[PBEsol+SOC] Fe (space group Fm-3m), shear strain of +2.4% between the [001] and [110] directions: density of states within about 0.2 eV of the Fermi energy = 1.634 states/eV per atom, maximum atom-resolved spin moment = 0.406 Bohr magnetons, highest atom-resolved orbital moment mL in absolute value = 0.010 Bohr magnetons; vs experiment: unstrained Fe (γ (fcc)): ordered moment 0.7 μB (for Fe, precipitates in fcc copper, 1.5-4.6 K, neutron diffraction)
[DFT-HSE06] HgZn3MnZr (space group R3m), uniaxial [0001] strain of +2.4%, laterally clamped: magnetic moment per atom = 0.41 μB/atom
[HSE12s] CuHfSi (space group P6_3/mmc): mean atomic volume = 15.4 Å³ per atom
[LAK] Ta3ZrBe8 (space group Fmmm): mean atomic volume = 12.1 Å³ per atom
[DFT-r2SCAN] AlBiO3 (space group P2_1/m): Voigt–Reuss–Hill shear modulus = 45.99 GPa, Hill Young's modulus EH = 115.2 GPa, VRH Poisson's ratio = 0.253, longitudinal acoustic velocity (polycrystalline average) = 4.396 km/s, S-wave velocity of the polycrystalline material = 2.529 km/s
[DFT-PBEsol] Sc6Ru4CuAu (space group I4/mmm), +1.5% shear strain between [100] and [001]: calculated bandgap energy = 0.00 eV
[AM05] ZnHg2Te3 (space group Immm) (remark: doubtful: it includes the strain energy of another functional's geometry): formation energy from the elements = -0.07 eV/atom
[DFT-PBEsol] Mo2N (space group I41/amd), +2.4% shear strain between [110] and [001]: density of states within about 0.2 eV of the Fermi energy = 0.674 states/eV per atom, ΔE vs. the undeformed cell = 1.252 meV per atom, shearing stress (τ) = 1.526 GPa
[DFT-r2SCAN] Sn4CuNi2 (space group R-3m), biaxially strained by -1% in the (0001) plane: strain perpendicular to the (0001) plane = 0.845 %
[revTPSS] Sn4Se5 (space group I4/m), shear strain of +4.5% between the [100] and [001] directions: density of states within about 0.2 eV of the Fermi energy = 0.497 states/eV per atom
[DFT-r2SCAN] PtPdSr6Ba4 (space group Pmmm) (remark: doubtful: it includes the strain energy of another functional's geometry): formation energy from the elements = -0.28 eV/atom
[PET-OMat-S (machine-learned potential)] PdCoIr2Si2 (space group P3m1), biaxially strained by -2% in the (0001) plane: ΔE vs. the undeformed cell = 12.22 meV per atom, average in-plane stress (tensile positive) = -7.312 GPa
[DFT (LDA)] CuRh8 (space group I4/mmm), shear strain of +4.5% between the [001] and [100] directions: calculated bandgap energy = 0.00 eV
[RS-DDH] beta-SiC: calculated direct gap Eg,dir = 5.773 eV; vs experiment: smallest direct gap 6.0 eV (cubic, 300 K)
[DFT-PBEsol] NiSrS3 (space group P6_3/mmc): formation energy from the elements = -0.90 eV/atom
[DFT-r2SCAN] FeMn5 (space group Amm2) (remark: doubtful: a missing or small moment may come from starting with too little spin, or none): formation energy from the elements = 0.51 eV/atom